Simulation summary

crystal; system; theory; result
Ru(Me-amd)2(CO) adsorbed on Ru/Si-terminated CsCl-type RuSi(110); Me-amd: N,N'-dimethylacetamidinate; rev-vdW-DF2; "Ru–C bond length in the adsorbate 1.87 Å; C–O bond length in the adsorbate 1.17 Å"
Ru(acetylacetonate)(CO) adsorbate on the Ru(0001) slab; acac: acetylacetonate; rev-vdW-DF2; Ru–C bond length in the adsorbate 2.02 Å